orthorhombic Zn3HgS4 in Cmmm, No. 65
functional: DFT (PBEsol)
remark: without LO-TO splitting
highest-frequency Γ mode without LO–TO splitting: 307 cm^-1

tetragonal HfCu2Zn in P4/mmm, No. 123
functional: PET-MAD-S 1.6 (machine-learned potential)
bulk modulus B0: 121 GPa

rhombohedral RbIrSe2 in R3m, No. 160
functional: DFT (r2SCAN)
enthalpy of formation: -0.7 eV per atom

In2GaN3 in I-4m2
functional: DFT (r2SCAN)
enthalpy of formation: -0.2 eV per atom

rhombohedral SrCdAsI in R-3m, No. 166
functional: PET-OMat-S+D3(BJ) (machine-learned potential)
remark: without LO-TO splitting
highest-frequency Γ mode without LO–TO splitting: 177 cm^-1

MgMoSe4 in P2/c
functional: DFT (PBEsol)
remark: without LO-TO splitting
highest-frequency Γ mode without LO–TO splitting: 267 cm^-1

monoclinic BaSrPtI in P2_1/m, No. 11
functional: PET-MAD-S 1.6 (machine-learned potential)
enthalpy of formation: -1.4 eV per atom

tetragonal LuMgNO in P4/mmm, No. 123, ε_biax = +2% in the (110) plane
functional: DFT (PBEsol)
theoretical electronic band gap: 0.7 eV

CsTl2NbSe4 in I-42m
functional: DFT (r2SCAN)
static dielectric constant ε0: 15

GaAl3SbAs3 in Pmm2
functional: DFT (r2SCAN)
maximum phonon frequency at Γ (simulation cell): 373.5 cm^-1
mixing energy relative to GaAl3As4 and GaAl3Sb4 in the Pmm2 structure: 13.66 meV atom⁻¹

tetragonal Sr2RhAg in P4/mmm, No. 123
functional: HISS
average volume per atom: 27 Å^3/atom

tetragonal Ge3Si in P-4m2, No. 115, ε_[001] = -1.5%, uniaxial
functional: r²SCAN0
theoretical minimum vertical band gap: 1.788 eV